| Formula | Space group | Case | Functional | Remark | Magnetic moment [μB per atom] | lab value |
|---|---|---|---|---|---|---|
| SmOBr | R3̄m | - | HSE06 | - | 1.67 | - |
| 2H-CsNiF₃ | - | AFM stacking of FM (0001) layers | MGGAC | - | 0.00 | CsNiF3 (phase not stated): saturation moment per atom = 0.12 μB (4.2 K, not the form ordering near 2.7 K) |
| Cs₄IrS₄ | C2/m | - | HSE06 | not the ground state | 0.33 | - |
| CeAg3As2 | P-3m1 | on the lattice of CeAg3Sb2 | WC | - | 0.16 | - |